Simulation summary

Formula, Symmetry, Functional, Sizes of the largest moments within atomic spheres (V) [μB], Sizes of the largest moments within atomic spheres (O) [μB]
V2O3F3, P1, DFT-HSE06, 0.70, 0.11